Calculated properties

At the PBE level, the (100) face of tetragonal BaAl4 [I4/mmm] (d_slab = 6.8 Å) shows a theoretical band gap of 0.0 eV. At the MACE-MPA-0+D3(BJ) (machine-learned potential) level, a 2D sheet of rhombohedral NiTiCl6 [R3] (1L) shows a cleavage energy of 0.2 J/m2. At the LDA level, niobium replacing zirconium in t-zirconia (substitution level 1/8) shows a theoretical widest gap near the Fermi level of 3.531 eV and a theoretical gap between filled and empty levels of 0.000 eV. When undoped ZrO2 (tetragonal, P42/nmc) is measured, the band gap is 5.8 eV. At the PBE level, a 2D sheet of monoclinic SnPtSe4 [C2/c] (1L) (remark: doubtful: it includes the strain energy of another functional's geometry) shows an energy of formation of -0.4 eV/atom. At the revTPSS level, the (10-10) surface of wurtzite AlP [P63mc] (10.0 Å film) shows an electron affinity of 3.8 eV. At the r2SCAN level, the (110) face of tetragonal TiRuO4 [I41md] (d_slab = 9.3 Å) (remark: doubtful: it includes the strain energy of another functional's geometry) shows a surface energy of 1.5 J/m2. According to PBEsol, Mo substituting for Sb in BSbO4 [I41/amd] (12.5% Mo) has a theoretical widest gap near the Fermi level of 1.776 eV and a theoretical gap between filled and empty levels of 0.000 eV. At the HSE06@PBE level, the (10-10) face of hexagonal LiBaBi [P-62m] (d_slab = 14.5 Å) shows an electron affinity of 2.0 eV.